| compound | space group | observed | theory | remark | bulk modulus [GPa] |
|---|---|---|---|---|---|
| NiC<sub>3</sub>P<sub>4</sub> | I-42m, no. 121 | - | MACE-MPA-0 (machine-learned potential) | - | 120 |
| GePb7C7Sn | P3m1 | - | MACE-MPA-0 (machine-learned potential) | - | 67 |
| Ca3BaO | Pm-3m | - | SevenNet-0 (machine-learned potential) | - | 27 |
| TaCo<sub>2</sub>Al | P4/mmm, no. 123 | - | GGA-PBE | - | 200 |
| Cd<sub>2</sub>Zn<sub>3</sub>Se<sub>2</sub>Te<sub>3</sub> | R3m, no. 160 | - | PET-OMAD-S (machine-learned potential) | - | 49 |
| Ga<sub>2</sub>NP | P-4m2, no. 115 | - | MACE-MPA-0 (machine-learned potential) | - | 80 |
| Mg2CdZn5O8 | Cm | - | MACE-MPA-0 (machine-learned potential) | - | 116 |
| L12 LuAl<sub>3</sub> | - | - | GGA-PBEsol | - | 86 |
| CoPtCu | I4mm | - | PET-OMat-S (machine-learned potential) | - | 181 |
| Ni6GeSi2 | P-62m | - | SevenNet-0 (machine-learned potential) | - | 183 |
| Ta3MoS6 | R3 | - | PET-OMAD-S (machine-learned potential) | - | 146 |
| hexagonal tungsten carbide | - | bulk modulus 439 GPa (hexagonal) | GGA-PBEsol | - | 410 |
| Sc3C2F | P-3m1 | - | GGA-PBEsol | - | 118 |
| NbMoN2 | P3m1 | - | PET-MAD-S 1.6 (machine-learned potential) | - | 225 |
| Mo₂TiWS₈ | #187 | - | GFN1-xTB (tight binding) | doubtful: it relaxed to a cell whose proportions differ from the given one's by over 8% | 57 |
| MgO | F-43m | MgO (cubic, Fm-3m): bulk modulus 160 GPa | rigid-ion Morse (force field) | - | 121 |
| Cd<sub>4</sub>Mn<sub>2</sub>Se<sub>3</sub>Te<sub>3</sub> | Pm, no. 6 | - | PET-OMat-S+D3(BJ) (machine-learned potential) | - | 44 |
| cubic titanium dioxide | Fm-3m, no. 225 | TiO2 (phase not stated): bulk modulus 203 GPa (isothermal, Birch-Murnaghan fit with K' fixed at 4.0, static compression X-ray diffraction) | GGA-PBEsol | - | 272 |
| HLuO<sub>2</sub> | Pa-3, no. 205 | - | GGA-PBEsol | - | 164 |
| TiNiAl2 | Fm-3m | - | PET-OMat-S (machine-learned potential) | - | 115 |
| Na3AsSe4 | P-421c | - | PET-OMat-S (machine-learned potential) | - | 19 |
| Y<sub>2</sub>Al<sub>5</sub>In | I4/mmm, no. 139 | - | MACE-MPA-0 (machine-learned potential) | - | 68 |
| ZrTiSi<sub>2</sub> | Pmmm, no. 47 | - | PET-OMAD-S (machine-learned potential) | - | 124 |
| B11 ZrAg | P4/nmm, no. 129 | - | GGA-PBEsol | - | 121 |
| hexagonal diamond silicon | P6<sub>3</sub>/mmc, no. 194 | Si (Fd-3m): bulk modulus 98.8 GPa (isothermal) | GGA-PBE | - | 89 |
| LiPd2Sn | Fm-3m | - | BLYP | - | 84 |
| In<sub>4</sub>Ga<sub>3</sub>ScN<sub>8</sub> | Pm, no. 6 | - | MACE-MPA-0 (machine-learned potential) | - | 120 |
| Ba3ZrSn2O9 | P-3m1 | - | GGA-PBE | - | 140 |
| MnZnTiO<sub>4</sub> | Imma, no. 74 | - | rigid-ion Morse (force field) | - | 142 |
| K<sub>4</sub>Br<sub>3</sub>Cl | Im-3m, no. 229 | - | GGA-PBEsol | - | 19 |
| NiBi<sub>2</sub>HfO<sub>6</sub> | R3, no. 146 | - | MACE-MPA-0 (machine-learned potential) | - | 110 |
| IrPdSi<sub>2</sub> | Pmn2<sub>1</sub>, no. 31 | - | MACE-MPA-0 (machine-learned potential) | - | 177 |